* Zn3SnS4 (P4/mmm): DFT-HSE06 DOS within ~0.2 eV of EF 0.100 states/eV per atom
* SrLaCdIn (F-43m): DFT-PBEsol bulk modulus B 42 GPa
* CoCu4 (C2/m): AM05 DOS within ~0.4 eV of EF 0.600 states/eV per atom, degree of spin polarisation around EF -45.06 %, highest spin moment of any atom 1.511 μ_B
* LaNi (C2/m): HSE12 volume per atom 26 Å³ per atom
* InAl2P3 (I-4m2): DFT-r2SCAN minimum optical phonon frequency ω_min at the Γ point (imaginary modes negative) 90.96 cm⁻¹
* Ag2FeSnS4 (Fmm2): HISS net spin moment 0.0 μB per atom
* LiLaTe2 (R-3m): LDA (VWN) electron band mass 0.44 m0
* Cu, +2% [001] uniaxial strain, lateral dimensions fixed: r2SCAN+D3(BJ)-ATM basal-plane ρλ 6.616 10⁻¹⁶ Ω m², product of resistivity and electron mean free path along the c direction 6.578 10⁻¹⁶ Ω m², strain-induced change in total energy 2.721 meV/atom, stress along the uniaxial loading direction (positive for tension) 3.848 GPa
* K2TeO3 (Cc): MACE-MPA-0 (machine-learned potential) (remark: without LO-TO splitting) top zone-centre optical mode 677 cm⁻¹
* KAgSnCl6 (P312): DFT (LDA) G_VRH 4.95 GPa, Hill Young's modulus EH 13.76 GPa, elastic constant C11 39.60 GPa, elastic constant C12 29.51 GPa, elastic constant C13 15.05 GPa
* CaCu2Zn2 (I4/mmm): DFT-r2SCAN electrical resistivity at 300 K 11 μΩ cm
* YScInN3 (Imm2), -1% biaxial strain in the (001) plane: PET-OMat-S (machine-learned potential) volume per atom 13 Å³ per atom
* Ba2HfMnO6 (Fm-3m): DFT-r2SCAN (remark: not the ground state) volume per atom 13 Å³ per atom
* ordered Nb0.125Ta0.875 (P4/mmm): HISS DOS within ~0.2 eV of EF 1.056 states/eV per atom
* In3P2As (Imm2): rVV10 (remark: doubtful: it includes the strain energy of another functional's geometry) formation energy from the elements -0.2 eV per atom
* Zr2TaRh (P4/mmm), on the lattice of Ti2TaRh: DFT-r2SCAN average nearest-neighbor distance 2.729 Å, mean bond length between the Zr site and its 14 nearest neighbours 2.935 Å
* BaInAlTe4 (P4/nbm): DFT-HSE06 calculated E_gap 1.7 eV
* In7P2As3Sb2 (R3m): PET-OMAD-S+D3(BJ) (machine-learned potential) elastic constant C44 19.53 GPa, νH 0.322, estimated Vickers hardness (empirical correlation) 3.398 GPa, longitudinal wave velocity of the polycrystalline aggregate 3.908 km s⁻¹, polycrystalline transverse sound velocity 2.002 km s⁻¹, Debye characteristic temperature from elastic data 219.4 K
* Sn2Ge3S2Te3 (Cm), uniaxial strain ε = -1% along [100]: DFT-HSE06 minimum optical phonon frequency ω_min at the Γ point (imaginary modes negative) 33.09 cm⁻¹
* Ta3HfW2 (P4/mmm): DFT-PBEsol minimum optical phonon frequency ω_min at the Γ point (imaginary modes negative) 58.61 cm⁻¹
* Na2Pb2Se3 (C2/m): PET-OMat-S (machine-learned potential) formation energy from the elements -0.8 eV per atom
* ordered Si0.5Ge0.125Sn0.375 (Cmm2), +3% isotropic strain within the (001) plane: DFT-PBEsol (remark: without LO-TO splitting) top zone-centre optical mode 392 cm⁻¹
* MgZn4SSe4 (I-4m2), uniaxial strain ε = -2% along [001]: optB88-vdW strain-induced change in total energy 1.272 meV/atom, stress along the uniaxial loading direction (positive for tension) -0.833 GPa
* chalcopyrite CdGeP2 (I-42d), -1.5% [001] uniaxial strain, lateral dimensions fixed: DFT-HSE06 (remark: without LO-TO splitting) top zone-centre optical mode 402 cm⁻¹